Calculated properties

- Si-I, substitutional sulfur impurity (S_Si), charge-neutral: DFT-PBEsol (remark: rough, as its electronic state depends on the k-points) distance from S to Si (the 4 nearest Si) 2.45 Å
- monoclinic HfO₂, tin–tungsten defect pair (Sn_Hf–W_Hf), energetically preferred configuration in each charge state: DFT-HSE06 (remark: not checked against measurements) relaxation volume (charge +1, Fermi level at the valence band top) -3.8 Å³, relaxation volume (charge +1, Fermi level at the conduction band bottom) -3.8 Å³
- Si-rich hydrogenated amorphous silicon nitride (a-SiN:H, 13 at.% H, Si₅₂N₅₆H₁₆ supercell), one Ar atom, at one cell's bottleneck, in a ring of 8 Si and 5 N atoms, centred 1.39 Å from the nearest atom of the undisturbed glass, closest contact Ar to H 2.13 Å: PBE0-D3(BJ) on r2SCAN+rVV10 geometries (remark: not checked against measurements; the glass is a bond-switching model) barrier to permeation (highest point of the easiest path through the glass, relative to the free gas) 3.14 eV, barrier to diffusion (highest point of the easiest path through the glass, relative to the lowest site) 3.16 eV
- HfZrO4 [Cmmm], Be on Zr's site: DD-RSH-CAM distance from the Be atom to its nearest neighbour, O (charge +3) 1.55 Å, displacement of the Be atom from the lattice site (charge +3) 1.35 Å, distance from the Be atom to its nearest neighbour, O (charge +2) 1.60 Å, displacement of the Be atom from the lattice site (charge +2) 0.93 Å, distance from the Be atom to its nearest neighbour, O (charge -2) 1.58 Å, displacement of the Be atom from the lattice site (charge -2) 1.09 Å
- wurtzite GaN [P6₃mc, No. 186], magnesium–silicon defect pair (Mg_Ga–Si_Ga), q = 0: DFT-r2SCAN (remark: such values missed their lab check, which had only other elements) initial-state Ga 2p binding-energy shift from the perfect crystal (mean over 2 atoms 2.7 Å from the defect's centre, the lower in value of 2 sorts there) 0.04 eV, initial-state Ga 2p binding-energy shift from the perfect crystal (mean over 2 atoms 2.7 Å from the defect's centre, the higher in value of 2 sorts there) 0.10 eV, initial-state Ga 2p binding-energy shift from the perfect crystal (one atom 3.6 Å from the defect's centre) -0.19 eV, initial-state Ga 2p binding-energy shift from the perfect crystal (mean over 2 atoms 4.2 Å from the defect's centre) 0.24 eV
- MoSi2 [I4/mmm], P trapped at a vacancy of Si: r2SCAN+rVV10 on rescaled r2SCAN geometries (remark: not checked against measurements) log10 of the vacancies per host atom needed to trap half of the P (100 °C) -107.4, log10 of the vacancies per host atom needed to trap half of the P (400 °C) -59.5, log10 of the vacancies per host atom needed to trap half of the P (800 °C) -37.2
- one rhodium atom adsorbed on a 1T-phase PtSe₂ monolayer: transition-state theory on HSE06//r2SCAN+rVV10 with r2SCAN+rVV10's prefactor (remark: the same calculation in r2SCAN+rVV10 missed its lab check on barriers) rate per path of hopping in the easiest direction (25 °C) 900000 s⁻¹, rate per path of hopping in the easiest direction (100 °C) 2e+07 s⁻¹, rate per path of hopping in the easiest direction (250 °C) 6.8e+08 s⁻¹, rate per path of hopping in the easiest direction (400 °C) 4.8e+09 s⁻¹
- α-cristobalite SiO2(101) with 4.9 single silanols per nm², band of the Si-O stretch of OH bonded to Si (mixed with the motion of the slab's own bonds; 2 modes per cell) at the reacting site before the step O-HfBr3* + NH3 → O-HfBr2(NH2)* + HBr (earlier: HfBr4 binds at O-H and loses Br as HBr), 1.6 nm² cell: r2SCAN+rVV10 mean length of the stretching bonds 1.616 Å, Cartesian force constant between the bond's two atoms (along the bond) 28.6 eV/Å², share of the named motion in the band 73 %
- wurtzite AlN, lithium substituting for aluminum (Li_Al), M_tot = 2 μ_B at q = 0, M_tot = 1 μ_B at q = -1: HISS (remark: such values missed their lab check) relaxation energy (charge 0, from the geometry of charge -1) 0.93 eV, Huang Rhys factor (charge 0, from the geometry of charge -1) 14, effective phonon energy (charge 0, along the 0/-1 configuration coordinate) 59 meV, relaxation energy (charge -1, from the geometry of charge 0) 0.99 eV, Huang Rhys factor (charge -1, from the geometry of charge 0) 14, effective phonon energy (charge -1, along the 0/-1 configuration coordinate) 66 meV
- bare (110)-oriented molybdenum surface, surface Mo atom (bonded to 10 Mo, and to C and Ru of the adsorbate; 0.1 Å above the adsorbate-free surface's top heavy atom) beside intact adsorbed (benzene)(1,3-cyclohexadiene)ruthenium, 0.89 nm⁻² coverage: r2SCAN on r2SCAN+rVV10 geometries (remark: partly dissociated, with a bond stretched by over 18%) Bader charge of Mo (ground state) 0.25 e, Bader charge of Mo (with the core hole, counting its charge) -0.22 e
- amorphous In-Ga-Zn oxide (In:Ga:Zn = 1:2:1), Ga atom (bonded to 4 O; 3.89 Å from the defect) at interstitial H (charge -1; as H on metal; nearest metals Ga at 1.6 Å, In at 2.1 Å, Zn at 2.9 Å, Zn at 3.4 Å and Zn at 3.4 Å): LAK on r2SCAN geometries (remark: such values missed their lab check; a learned potential made the glass; usually not the lowest form at this charge; includes a lasting rearrangement of the glass) quadrupole coupling C_Q of ⁷¹Ga -10.5 MHz
- reaction HfH(NH2)CpCl2* → HfH(NH2)Cl2* + (Cp)* on Hf/N-terminated HfN(100): optB88-vdW//rev-vdW-DF2 (remark: the same calculation in rev-vdW-DF2 missed its lab check) activation barrier from the adsorbed reactant 0.79 eV
- monoclinic P21/c HfO₂ co-doped with Mg (3.12%) and Mo (3.12%) on the cation sublattice, relaxed lattice parameters and positions (zero stress), one Hf₃₀MgMoO₆₄ SQS, no configurational averaging: DFT-PBEsol mean static permittivity (at fixed strain) 19.1, lowest principal static permittivity (at fixed strain) 15.5, middle principal static permittivity (at fixed strain) 19.8, highest principal static permittivity (at fixed strain) 21.9
- zinc-blende GaP [F-43m], Ru on Ga's site, charge -1, spin 1, about C3v symmetry, nucleus: P with 1 Ru at 2.30 Å and 3 Ga at 2.33 to 2.37 Å, 2.3 Å from the atom with the most spin, mean of 3 alike: DFT-HSE06 (remark: the ground state is unsure) net spin on the atom (in its Voronoi cell) 0.115 electrons, net s spin on the atom (in its PAW sphere) 0.005 electrons, net p spin on the atom (in its PAW sphere) 0.023 electrons, net d spin on the atom (in its PAW sphere) 0.012 electrons
- amorphous mixed oxide of indium, gallium and zinc in the atomic proportions 1:4:1, Ga atom (bonded to 4 O; 3.92 Å from the defect) at interstitial H (charge -1; as a hydroxyl; nearest metals Ga at 2.4 Å, In at 2.7 Å, Ga at 3.0 Å, Ga at 3.3 Å and Ga at 3.4 Å): LAK on r2SCAN geometries (remark: such values missed their lab check; a learned potential made the glass; metals trap two of the electrons, and in HSE06 such forms are almost never as stable as charge +1; includes a lasting rearrangement of the glass) quadrupole coupling C_Q of ⁷¹Ga 14.9 MHz
- gas-phase dissociative electron attachment e⁻ + InCpCl2 → InCl2⁻ + Cp: CCSD(T)//ωB97X-D3(BJ) (remark: not checked against measurements) thermochemical threshold energy at 0 K -1.08 eV
- Al on Si's site in a stack of amorphous HfO2 and amorphous SiO2 between TiN(001) electrodes with 1.7 more O per nm², 2.9 Å from the electrode's outer plane at interface 2 (with the amorphous SiO2), at a site bonded to 4 O, 8.6×10¹³ per cm²: DFT-HSE06 (remark: one site in one model; a hybrid's energy for a metal is a doubtful reference; not checked against measurements) formation energy at the electrode's Fermi level (against fcc Al and Si) -0.63 eV
- gaseous TeCl, name: tellurium monochloride: binary-encounter-Bethe (BEB) theory on Hartree-Fock orbitals with an ωB97M-V threshold (remark: this method missed its lab check) peak total electron-impact ionization cross section 8.29 Å²
- cubic SrTiO₃ (Pm-3m) containing 1.0×10²¹ cm⁻³ substitutional La on Sr sites (6.25% site fraction), periodic dopants in the neutral charge state, lattice vectors of the r2SCAN-relaxed undoped host, spin-orbit effects omitted: DFT-r2SCAN (remark: not checked against measurements; forms that distort the whole host were lower) number of free electrons per dopant 1
- bare rutile SnO2(110), ordered monolayer of the phosphonic acid C7H9O3P (R-PO(OH)2 → RPO3H* + H*, R = benzyl, H* on a surface anion): r2SCAN+rVV10 on rev-vdW-DF2 geometries (remark: not checked against measurements; sensitive to the slab's thickness; a small difference, which magnifies errors; at one density or more, not every molecule is bonded to the surface; at one density or more, a proton has passed between the heads, so the equation gives their average form) reaction energy per added molecule (on going from 3.11 to 4.66 per nm², negative if favourable) -1.4 eV
- Ge(100)-(2×1):H,OH (one of each per dimer, OH at the same end of every dimer in a row), band of the Ge-O stretch of OH bonded to Ge (3 modes per cell) at the reacting site before the step O-H* + Hf(NEtMe)4 → O-Hf(NEtMe)3* + HNEtMe, slab model with a cell area of 1.3 nm²: DFT-PBEsol harmonic wavenumber (intensity-weighted mean) 634 cm-1
- wet-etch step in which HF₂⁻(aq) breaks the Si-Si bond of SiF₃-Si(SiH₃)₂GeH₃ (cluster model of SiGe), extra explicit waters: 3, etchant: 1 M, mechanism: associative: ωB97M-V/C-PCM//B3LYP-D4 (remark: this method missed its lab check; the change with temperature is unreliable) log10 of the Eyring rate per bond in s⁻¹ (80 °C, 1 mol/L of etchant) 6.6
- ZnTe (F-43m) with Al replacing 3.12% of the Zn atoms (5.6×10²⁰ cm⁻³), regular array of uncharged dopant atoms, r2SCAN+rVV10-optimized cell of the undoped host, spin-orbit effects omitted: LAK on r2SCAN geometries (remark: not checked against measurements) band velocity relative to the undoped band's (corrected for the array's band folding, at the Fermi surface) 0.98, spectral weight kept by the unfolded band (at the Fermi surface) 97 %, share of the band on Al (at the Fermi surface) 8.2 %, share of the band on the replaced atom before doping (at the Fermi surface) 1.7 %
- Ta₂O₅ glass, reaction Ta-O + H2S → Ta-SH + H-O of one molecule with one Ta-O bond, transition state for attack on a representative 2.02 Å Ta–O bond, attacked Ta coordinated by 6 O, leaving O by 2 Ta at 167° to that bond: r2SCAN+rVV10 (remark: a learned potential made the glass; the attacked bond doesn't fully break) imaginary wavenumber with the rest of the glass held still 643 cm-1, distance from the attacked Ta to the leaving O 2.20 Å, distance from the attacked Ta to the molecule's S 2.59 Å, distance from the molecule's S to the transferred H 1.80 Å, distance from the leaving O to the transferred H 1.15 Å
- 4H-SiC [P63mc], P on C's site next to a vacancy of C, on the quasi-cubic site of C and the quasi-cubic site of C, net spin 0 μB at charge +3 and 1 μB at charge +2: DFT-HSE06 (remark: the pair isn't bound at some charges; such values missed their lab check) relaxation energy (charge +3, from the geometry of charge +2) 0.59 eV, Huang Rhys factor (charge +3, from the geometry of charge +2) 14, effective phonon energy (charge +3, along the +3/+2 configuration coordinate) 38 meV, relaxation energy (charge +2, from the geometry of charge +3) 0.56 eV, Huang Rhys factor (charge +2, from the geometry of charge +3) 13, effective phonon energy (charge +2, along the +3/+2 configuration coordinate) 39 meV
- C1 Zr1 [Fm3̄m, No. 225], vacancy-mediated rhodium diffusion, at a C lattice site with a paired C vacancy, rich limits bounded by the pure elements or by spontaneously forming vacancies, no competing compounds included: optB86b-vdW on r2SCAN geometries (remark: the same calculation in r2SCAN missed its lab check; diffusion in real samples may be far faster) activation energy of diffusion with equilibrium vacancies (Zr-rich) 2.39 eV, activation energy of diffusion with equilibrium vacancies (C-rich) 3.58 eV
- a-Al₂O₃ with OH coverage of 7.2 nm⁻², surface O atom (bonded to H and Al, and to Al of the adsorbate; 0.5 Å below the adsorbate-free surface's top heavy atom) beside the adsorbed product of the step O-H* + AlMe3 → O-AlMe2* + CH4, 0.90 nm⁻² coverage: r2SCAN on r2SCAN+rVV10 geometries (remark: one small patch, and a learned potential made the glass; the surface is metastable, as it has a lower form; the product may have lower forms) Bader charge of O (ground state) -1.51 e, Bader charge of O (with the core hole, counting its charge) -0.88 e
- amorphous mixed oxide of indium, gallium and zinc in the atomic proportions 1:3:2, Ga atom (bonded to 4 O; 2.60 Å from the defect) at an O vacancy (charge +2; the missing O was bonded to 2 Ga and 1 Zn; nearest metals Ga at 1.9 Å, Zn at 2.6 Å, Ga at 2.6 Å, Ga at 3.3 Å and Zn at 3.4 Å): DFT-r2SCAN (remark: not checked against measurements; a learned potential made the glass; without the cell's charged background, about 0.2 eV higher per unit of positive charge; with the core hole its sign may differ) initial-state Ga 1s binding-energy shift (relative to its element's mean in the defect-free film) 0.13 eV, initial-state Ga 1s binding-energy shift (relative to the same atom without the defect) 0.20 eV
- amorphous In-Ga-Zn oxide (In:Ga:Zn = 4:2:3), O atom (neighbours Ga at 1.87 Å (which has 4 O), Zn at 2.07 Å (5 O), In at 2.12 Å (6 O), In at 2.30 Å (6 O)), defect-free, quenched sample 6, 1 eV broadening, energy scale calibrated to ZnO's measured peak: LAK with a full core hole on r2SCAN geometries (remark: such values missed their lab check; a learned potential made the glass) onset of the O K-edge absorption (where the cross-section reaches 0.25 Mb) 532.26 eV, centroid of the O K-edge absorption (over 528 to 548 eV) 538.48 eV, peak energy of the O K-edge absorption (1st of 4 peaks) 534.3 eV, peak energy of the O K-edge absorption (2nd of 4 peaks) 536.0 eV, peak energy of the O K-edge absorption (3rd of 4 peaks) 537.7 eV, peak energy of the O K-edge absorption (4th of 4 peaks) 545.2 eV
- amorphous In-Ga oxide (In:Ga = 2:1), In atom (bonded to 6 O; to 5 O without the defect; 3.63 Å from the defect) at an O vacancy (charge +2; the missing O was bonded to 4 In; nearest metals In at 2.2 Å, In at 2.3 Å, In at 2.3 Å, In at 2.5 Å and In at 3.6 Å): DFT-r2SCAN (remark: not checked against measurements; a learned potential made the glass; without the cell's charged background, about 0.2 eV higher per unit of positive charge; with the core hole its sign may differ) initial-state In 1s binding-energy shift (relative to its element's mean in the defect-free film) 0.16 eV, initial-state In 1s binding-energy shift (relative to the same atom without the defect) 0.25 eV
- Al2 Pt1 [Fm3̄m, No. 225], nitrogen interstitial (Nᵢ), alternative low-energy N site with 4 Al neighbours, off-lattice Pt relaxation, 0.94 Å from the closest ideal Pt position: DFT-r2SCAN Bader charge of N -2.40 e, Bader volume of N 18.6 Å³
- a single Cr adatom on monolayer h-BN: r2SCAN+rVV10 (remark: this method missed its lab check on barriers; the search for paths was incomplete) hopping diffusion barrier in the easiest direction 0.022 eV